Simulation summary

With r²SCAN on r²SCAN+rVV10 geometries, we obtain for a surface Ru atom (bonded to H and 9 Ru; level with the adsorbate-free surface's top heavy atom) beside intact adsorbed Hf(OiPr)4 on bare Ru(0001) (coverage 0.63 per nm²) a Q_Bader of Ru (ground state) of -0.01 e and a QTAIM charge of Ru in the presence of the core hole, including the hole's charge of -0.28 e.